DFT results

LDA gives NiAl in P213, no. 198 a ΔE_f of -0.68 eV atom⁻¹. Experimentally, NiAl (Pm-3m) has a formation enthalpy of -117 kJ/mol, or -0.606 eV/atom. PET-MAD-S 1.6 (machine-learned potential) gives Cs2NaAlCl6 in Fm-3m, no. 225 a κ_l,avg (300 K) of 0.967 W/m-K and a lattice thermal conductivity (κ_xx + κ_yy + κ_zz)/3 at room temperature with one isotope per element of 0.968 W/m-K. PBEsol predicts that Pd3Sn in Pmmn, no. 59 (constrained to the Ag3Sn lattice) has a DOS within ~0.2 eV of E_F of 0.451 states/eV per atom. PBEsol gives ZrTa2C in Cmmm (-1% biaxial strain in the (001) plane) a calculated energy gap of 0.00 eV. WC predicts that Mn6N in P-31m has a calculated energy gap of 0.00 eV. HSE06 gives CsRbSF6 in P3m1, no. 156 a calculated smallest valence-to-conduction band gap at the same k-point of 5.938 eV. PET-MAD-S 1.6 (machine-learned potential) gives Au2ZnGeTe4 in I-42m, no. 121 (remark: without LO-TO splitting) a top zone-centre optical mode of 209 cm^-1. HSE06+D3(BJ) gives WSeTe in C2/m (-1% biaxial strain in the (100) plane) a calculated energy gap of 0.00 eV.